compound; system; theory; static dielectric constant perpendicular to c at fixed strain; κ_33 (static, fixed strain)
wurtzite AlN with Li on 16.7% of the cation sites and Ta on 16.7% of the cation sites; stress-free, one quasi-random Al32Li8Ta8N48 cell; DFT (PBEsol); 11.03; 24.57